The reaction O-H* + Mn(EtCp)2 → O-Mn(EtCp)* + EtCpH (first ligand exchange) on α-cristobalite SiO2(101) with single silanols (one OH per surface Si) at 4.9 per nm² (1.63 nm² supercell) was studied in r²SCAN+rVV10 (remark: not checked against measurements; the gas's spin state is unsure), where its adsorption energy before reaction (negative if bound) equals -1.35 eV, its energy of the separated products relative to the separated reactants equals -0.24 eV, its energy of the separated products relative to the separated reactants, at the best site found equals -0.76 eV and its energy of reaction from isolated reactants to adsorbed products, before any product desorbs equals -1.36 eV.
The etch step (*Si)2SiCl2 + Cl(g) → (*Si)SiCl3 + *Si• (Cl• breaking the Si-Si back bond; once the site has reacted with 1 Cl2) on dimer-reconstructed Si(100)-(2×1) surface with each dimer atom capped by one Cl (1.18 nm² supercell) was studied in rev-vdW-DF2//r²SCAN+rVV10 (remark: not checked against measurements; includes the strain of a crowded layer; without the halogen atom's spin-orbit coupling), where its adsorption energy before reaction (negative if bound) equals -0.58 eV.
Within RPBE//r²SCAN+rVV10, the reaction GeH3(g) + H* → GeH4(g) (abstraction by a radical) at a surface Ge atom on H-covered Ge(111) (1.25 nm² cell) (remark: not checked against measurements) is found to have an adsorption energy before reaction (negative if bound) of 0.11 eV, an energy of the separated products relative to the separated reactants of -0.66 eV, an energy of reaction from isolated reactants to adsorbed products, before any product desorbs of -0.57 eV and a product desorption energy of -0.09 eV.
Within r²SCAN+rVV10, the etch step F2(g) → F (on a further Si) + F (on its neighbour Ge and a further Si), with the surface's Ge-Si parted (the first reaction of F2 near the Ge-Ge back bond of (*Ge)2GeF2; once the site has reacted with 1 F2) on Si0.5Ge0.5(100)-(2×1), with one F on each dimer atom (1.22 nm² cell) (remark: not checked against measurements; one random arrangement of the alloy) is found to have an adsorption energy before reaction (negative if bound) of -0.20 eV and a ΔE_rxn (separated reactants → product) of -5.89 eV.
Within RPBE//r²SCAN+rVV10, the reaction SiH4(g) → SiH3* + H* (dissociative adsorption) at the two atoms of one dimer (bare Si and bare Si) on clean 2×1-reconstructed Si(001) surface with one P impurity just beneath the reaction site (2.36 nm² supercell) (remark: not checked against measurements) is found to have an adsorption energy before reaction (negative if bound) of 0.09 eV and a reaction energy ΔE, separated reactants → product of -1.71 eV.
The reaction O-H* + HfI4 → O-HfI3* + HI (first ligand exchange) on hydroxylated monoclinic HfO2(-111) with 2.3 terminal and 2.3 bridging OH/nm² (1.31 nm² supercell) was studied in HSE06-D3(BJ)//r²SCAN+rVV10 (remark: not checked against measurements; other bonds change too), where its adsorption energy before reaction (negative if bound) equals -3.57 eV.